DFT results

crystal; symmetry; method; result
Cd2LiMg; I4/mmm; r2SCAN; volume 19.6 Å³ per atom
Au3In; Pmmn; phonons alone in r2SCAN, at 300 K; electron λ_mfp (300 K, r2SCAN) 8.8 nm